DFT results

According to PBE, TaNb3C3 (R3m) has a unit-cell parameter a of 3.139 angstrom, a unit-cell parameter c of 30.75 angstrom, a density of 9.407 g/cm3, a mean NN distance of 2.200 angstrom, a minimum distance from Ta to its nearest neighbors of 2.150 angstrom and a distance from Ta to its farthest first-shell neighbor of 2.150 angstrom.
According to PBEsol, ZnAuMn2 (No. 123) has a unit-cell parameter a of 3.162 angstrom, a unit-cell parameter c of 5.692 angstrom, a density of 10.86 g/cm3 and a mean NN distance of 2.630 angstrom.